Computed values

* PbNb2O6 [R3]: GGA-PBEsol calculated smallest valence-to-conduction band gap at the same k-point 2.534 eV